With r2SCAN+rVV10, we obtain for SrAsBr in P21/m, No. 11 a magnetic moment per atom of 0.0 μ_B/atom.
Calculations on Sc3InO in Pm-3m, No. 221 with DFT (LDA) yield a volume of 16 Å³ per atom.